Computed values

compound & space group & method & remark & bulk over shear modulus & longitudinal sound speed [km/s] & transverse sound speed [km/s] & mean sound speed [km/s] & Debye temperature [K] & minimum lattice thermal conductivity [W/(m K)] \\
\hline
IrPd2Sn4 intermetallic & R-3m, #166 & r²SCAN & metallic, and in good metals electrons carry most of the heat & 2.89 & 4.07 & 1.98 & 2.22 & 240 & 0.59 \\
tantalum sulfide Ta2S & Pbcm, #57 & r²SCAN & metallic, and in good metals electrons carry most of the heat & 2.03 & 4.61 & 2.51 & 2.80 & 321 & 0.79 \\